At the DFT-r2SCAN level, B at the symmetric Σ7 [1̄11] tilt grain boundary on the (321) plane in bcc W (one solute atom per 0.94 nm²) (remark: this method missed its lab check) shows a lowest segregation energy, referenced to an interstitial site in bulk W (negative values favour segregation) of -3.54 eV.